r²SCAN run on orthorhombic Ti₇B₁₀C₂ in Immm, orthorhombic finished: formation energy from the elements = -0.98 eV per atom
r²SCAN run on orthorhombic TaSi in Cmme, orthorhombic finished: formation energy from the elements = -0.22 eV per atom
r²SCAN run on monoclinic GaCu₂Ge in P2₁/m, monoclinic finished: formation energy from the elements = -0.04 eV per atom
r2SCAN+rVV10 run on alpha-GaGeTe finished: formation energy from the elements = -0.28 eV per atom